Simulation summary

Within rev-vdW-DF2, the O/Ti(0001) penetration TS (1.9 O/nm², most stable subsurface site at depth ≤ 2.15 Å ↔ most stable site at depth 2.15–4.3 Å) (remark: magnetic, but relaxed without spin) is found to have a maximum host-atom displacement of 0.54 Å and an elastic strain energy stored in the host lattice of 1.00 eV.